Computed values

crystal, symmetry, system, method, remark, result
gas-phase dissociation SbCl2(NEtMe) → SbCl2 + NEtMe, -, -, ωB97M-V//ωB97X-D3(BJ), not checked against measurements, bond dissociation energy D_0 2.35 eV
zinc-blende ZnSe, -, "titanium at the zinc position, charge +2, atom: Zn with 4 Se at 2.42 to 2.58 Å, 4.1 Å from the defect", r2SCAN ΔSCF, "such values missed their lab check, which had only other elements", "Zn 2p core-level shift relative to the perfect crystal 0.73 eV; initial-state component of the zinc 2p XPS chemical shift, referenced to the defect-free host 0.76 eV; final-state contribution to the Zn 2p core-level shift relative to the perfect crystal -0.03 eV"
the aqueous half-reaction [WOF2(OH)(H2O)2] + H⁺ + e⁻ ⇌ [WF2(OH)2(H2O)2], -, -, PBE0-D3(BJ)/SMD//B3LYP-D4 with 12 explicit outer waters, the method's mean absolute error on like measurements is 0.19 V, standard reduction potential vs. SHE -0.77 V
interstitial H near the interface of SiO2 on relaxed Si0.25Ge0.75(001), -, "within amorphous SiO2, 1.5 Å off interface 2, attached to 1 O in charge state q = +1, to 1 Si in charge state q = -1", TASK, one site in one model; shallow levels aren't counted; its depth differs with its charge, sole stable charge state within the Si0.25Ge0.75 band gap -1 e
pristine Co(0001), -, "O atom (bonded to 2 H, and to Co of the surface) of intact adsorbed H2O, surface concentration Γ = 1.19 nm⁻²", RPBE ΔSCF on r2SCAN+rVV10 geometries, -, "O 1s binding energy (referenced to the Fermi level, calibrated to one measured line) 533.22 eV"
bare Ru(0001) surface, -, "band of the umbrella of CH3 bonded to three Ru (2 modes per cell) at the reacting site before the step AlMe2* → AlMe* + Me* (earlier: AlMe3 monomer dissociates at its bond to Me), A_cell = 1.0 nm²", rev-vdW-DF2, "not checked against measurements; one Me had left the Al atom beforehand, which the equation doesn't show; other bonds also changed, which the equation doesn't show", surface-normal component of the infrared intensity per cell 16 km/mol
"SiMe3(NMe2) adsorbed on GaN(10-10), with one F on each top Ga and one H on each top N", -, "coverage 1.01 × 10¹⁴ cm⁻², molecular state", r2SCAN+rVV10, -, "Bader charge on the adsorbate (net, positive for electron loss) 0.05 e; adsorption-induced vacuum level shift -0.35 eV"
SiH2Cl–H bond-breaking step SiH3Cl* → SiH2Cl* + H* on Si-terminated CoSi2(111) with 1.3 iPr-amd nm⁻² preadsorbed, -, "1.49 nm² cell, iPr-amd: N,N'-diisopropylacetamidinate", RPBE//rev-vdW-DF2, the clean surface's cell may differ in width; DFT didn't follow the whole path; the clean surface's value is doubtful; it binds differently on the clean surface, "coverage-induced shift of the transition-state energy from its clean-surface value, both relative to the gas phase 0.92 eV"
Si3H8* → SiH3SiH2* + SiH3* on Si/Ti-terminated Ti5Si3(0001), -, -, harmonic transition-state theory on r2SCAN+rVV10//rev-vdW-DF2, "the same calculation in rev-vdW-DF2 missed its lab check on barriers; run without spin, with rev-vdW-DF2's change with spin added; the program warned about an electronic state; it probably has a faster way to split; no saddle, as the path falls straight to the products", "log10 of the forward rate coefficient in s⁻¹ at 200 °C 12.0; log10 of the forward rate coefficient in s⁻¹ at 300 °C 11.9; log10 of the forward rate coefficient in s⁻¹ at 400 °C 11.9; log10 of the reverse rate coefficient in s⁻¹ per surface site at 300 °C, for unit coverages of the reacting species -6.1; log₁₀ of the surface reaction probability per collision from the gas phase at 300 °C 0.0"
(0001)-oriented wurtzite-type AlN between Ru(0001) electrodes at zero bias, -, "8 cation planes thick, hcp Ru strained to fit the film, abrupt single-domain model, with 1/3 N removed for each outermost cation at its top interface, polarized away from the top interface", LDA on r2SCAN+rVV10 geometries, the same calculation in HSE06 missed its lab check, electron injection barrier at the electrode from which the polarization points away 2.01 eV; n-type SBH (polarization into the interface) 2.77 eV; hole barrier Φh at the interface with negative bound polarization charge 2.33 eV; φBp at the interface where P points from the film into the electrode 1.57 eV
wurtzite AlN, P63mc, "Ti on Al's site next to Zr on Al's site, charge +1, spin 1/2, about Cs symmetry, nucleus: Al with 4 N at 1.86 to 1.90 Å, 3.23 Å from the atom with the most spin, mean of 2 alike", DD-PBE0 on HSE06 geometries, the isotropic part lacks core polarization, ²⁷Al isotropic hyperfine coupling constant 4.58 MHz; ²⁷Al anisotropic hyperfine constant b (A∥ = a + 2b) 0.78 MHz
reconstructed NH2- and NH-terminated amorphous Si3N4 surface with 3.4 HCl/nm² added, -, "recoil ejection of SiCl(NH2) from the surface, T = 0 K, supercell area 1.16 nm², outward normal recoil of the whole SiCl(NH2) species, with its Si atom 1.89 Å deeper than the topmost atom and 2 Si–N bonds to the surface", PBEsol on r2SCAN geometries, not checked against measurements; a learned potential made the glass, unrelaxed removal energy of neutral SiCl(NH2) (all atoms fixed) 8.30 eV